We ran PBEsol ΔSCF on r2SCAN geometries on a pair made of Y at the Al position and Ge at the Al position in alpha-Al2O3 (charge +1, atom: O with 2 Al at 1.86 to 1.91 Å, 1 Ge at 1.94 Å and 1 Y at 2.35 Å, 1.9 Å from the defect) (remark: such values missed their lab check) and found that its O 1s core-level shift relative to the perfect crystal is 0.36 eV.
We ran ωB97M-V//ωB97X-D3(BJ) on the product complex of the gas-phase silylation MnCp2 + SiH4 → Mn(SiH3)Cp + CpH (sextet) (remark: not checked against measurements; a ground state's spin is unsure) and found that its enthalpy relative to the separated reactants at 298 K is 73.7 kJ mol⁻¹.
When the recoil ejection of Cu from the surface of initially bare Cu(100), then modified (added Cl: 1.0 per nm²) (kick along the outward normal to the Cu atom, which has 8 Cu-Cu and 1 Cu-Cl bonds to the surface and lies 1.67 Å below the highest atom, 1.01 nm² cell at 0 K, one trajectory after a recoil of 5.337 eV) is calculated with r2SCAN molecular dynamics, the Cu height change z(14.33 fs) − z(0) is 0.57 Å, the Cu height change z(26.5 fs) − z(0) is 1.01 Å, the Cu height change z(42.7 fs) − z(0) is 1.53 Å, the Cu height change z(60.83 fs) − z(0) is 2.04 Å, the Cu height change z(82.05 fs) − z(0) is 2.55 Å and the Cu height change z(107.79 fs) − z(0) is 3.03 Å.
We ran DD-PBE0 on HSE06 geometries on a pair made of W at the Hf position and Mg at the Hf position in ordered Hf0.5Zr0.5O2 (Pc, #7) (polar orthorhombic phase, Hf and Zr in alternate (001) planes, charge -2, spin 1, about C1 symmetry, nucleus: W with 7 O at 2.02 to 2.29 Å, part of the defect and with the most spin) (remark: transition-metal guests' couplings missed their lab check; much of the isotropic part may be the PAW potential's error; the PAW potential made test molecules' isotropic parts too large; the orbital term is left out, and may be large; the isotropic part lacks core polarization) and found that its A_iso(¹⁸³W) is -197 MHz.
When SiH3SiH2SiH2 on Si-terminated Mo3Si(110) with 3.7 preadsorbed PF3 per nm² (simulation cell of 1.35 nm² in the surface plane) is calculated with rev-vdW-DF2, the total net Bader charge summed over the adsorbate atoms is -0.26 e, the work function change upon adsorption, ΔΦ is -0.15 eV and the largest harmonic frequency of the adsorbed species is 2165 cm-1.
We ran r2SCAN+rVV10//rev-vdW-DF2 on CH3 adsorbates on θ-CuAl2(101) with Al/Cu termination (simulation cell of 1.41 nm² in the surface plane) (remark: not checked against measurements; the surface itself rearranges; at best metastable in rev-vdW-DF2; may be far too high, as forms that rebuild the surface were set aside) and found that its E_ads per adsorbate at 10.7 nm⁻² (average, negative = bound) is -1.59 eV.
We ran r2SCAN on a pair made of interstitial H and La at the Hf position in monoclinic HfO2 (P21/c, #14) (charge state -2) and found that its net Bader charge of one oxygen atom located 3.0 Å from the centre of the defect is -1.36 e, its net Bader charge of one hafnium atom located 3.0 Å from the centre of the defect is 2.59 e, its O Bader charge (mean of 2 atoms, 3.2 Å from defect centre) is -1.35 e, its net Bader charge of one oxygen atom located 3.4 Å from the centre of the defect is -1.33 e, its net Bader charge of one oxygen atom located 3.5 Å from the centre of the defect is -1.35 e and its net Bader charge of one oxygen atom located 3.7 Å from the centre of the defect is -1.35 e.
We ran HSE06 on r2SCAN geometries on an O atom (bonded to 2 In and 2 Zn; 2.82 Å from the defect) at an O vacancy (charge 0; the missing O was bonded to 3 In and 1 Zn; nearest metals In at 2.1 Å, Zn at 2.1 Å, In at 2.1 Å, In at 2.4 Å and In at 3.8 Å) in amorphous In-Zn-O with In:Zn = 5:1 (remark: such values missed their lab check; a learned potential made the glass; it may ionize in a larger cell) and found that its NQCC C_Q for ¹⁷O is 3.86 MHz.
When a pair made of a N-on-B antisite defect and Be at the B position in hexagonal BN (Cs-symmetric defect with net charge 0, using measured cell parameters) is calculated with RPBE, the mean separation of the defect's nitrogen atom from 2 neighbouring nitrogen atoms is 1.368 Å.
When Sc on Zr's site next to Ta on Zr's site in monoclinic ZrO2 (P21/c) (in its lowest form at each charge) is calculated with HSE06 (remark: not checked against measurements), the P_min (q = 0), lowest principal value of the elastic dipole tensor P_ij (P > 0 for expansion) is -7.8 eV, the second-largest principal component of the elastic dipole tensor for charge state 0 (positive if the defect expands the lattice) is -5.6 eV and the elastic dipole tensor, max. principal value (q = 0, > 0 for expansion) is -4.5 eV.
We ran harmonic transition-state theory on r2SCAN+rVV10//rev-vdW-DF2 on the reaction CHC* → C2* + H* on Si/Ti-terminated Ti5Si3(0001) (remark: the same calculation in rev-vdW-DF2 missed its lab check on barriers; run without spin, with rev-vdW-DF2's change with spin added; the program warned about an electronic state) and found that its log10 of the forward rate constant in s⁻¹ at 200 °C is 0.1, its log10 of the forward rate constant in s⁻¹ at 300 °C is 2.4 and its log10 of the forward rate constant in s⁻¹ at 400 °C is 4.0.
We ran HSE06 on r2SCAN geometries on an O atom (bonded to 2 In and 2 Zn; to 1 In and 3 Zn without the defect; 3.07 Å from the defect) at interstitial H (charge -1; as a hydroxyl; nearest metals Zn at 2.5 Å, Zn at 2.7 Å, In at 2.7 Å, In at 3.0 Å and In at 3.0 Å) in amorphous In-Zn oxide (In:Zn = 2:1) (remark: such values missed their lab check; a learned potential made the glass; the structure isn't a minimum in HSE06; it may ionize in a larger cell; metals trap two of the electrons, and in HSE06 such forms are almost never as stable as charge +1; includes a lasting rearrangement of the glass) and found that its NQCC C_Q for ¹⁷O is -2.17 MHz.
We ran DD-r2SCAN on Y on Al's site next to Zr on Al's site in wurtzite AlN (P63mc) (in its lowest form at each charge) (remark: not checked against measurements) and found that its relaxation volume in charge state +1 with the Fermi level at the valence band maximum is 20.8 Å^3, its relaxation volume of the defect with charge +1, electron chemical potential at the CBM is 27.9 Å^3, its slope of defect formation energy vs. (001) biaxial tensile strain, charge state +1, Fermi level at VBM is -451 meV/%, its lowest slope of formation energy vs. tensile strain among defect orientations, uniaxial stress along [100], charge +1, Fermi level at the valence band maximum is -164 meV/% and its max ∂E_form/∂ε for [100] uniaxial stress, tension positive, maximum taken over orientations, charge state q = +1, ε_F = VBM is -159 meV/%.
We ran HSE06 ΔSCF on r2SCAN+rVV10 geometries on a surface Ti atom (bonded to 5 O, and to O of the adsorbate; 1.6 Å below the adsorbate-free surface's top heavy atom) beside intact adsorbed H2O2 on surface-hydroxylated anatase TiO2(001) (4.7 OH_t/nm²) (surface coverage 0.78 nm⁻²) (remark: the real surface's full reconstruction is left out; less sure for a transition metal in a compound) and found that its ΔE_B(Ti 2p3/2) relative to the substrate line is -0.06 eV.
We ran HSE06+D3(BJ)//r2SCAN+rVV10 on a 4-atom Sn cluster on monolayer 1T-PtSe2 (unreacted with the surface) (remark: the same calculation in r2SCAN+rVV10 missed its lab check; the program warned about an electronic state) and found that its total energy difference, heaped or upright configuration minus flat-lying configuration is 0.59 eV.
We ran HSE06 on a pair made of interstitial O and Hf at the Si position in beta-Si3N4 (total magnetization (μB): 0 for q = 0, 1 for q = -1) (remark: a lower electronic state was found; one charge is never the lowest (negative U); such values missed their lab check) and found that its Franck–Condon relaxation energy in charge state 0 after a vertical transition from charge state -1 is 2.68 eV and its Franck–Condon relaxation energy in charge state -1 after a vertical transition from charge state 0 is 2.93 eV.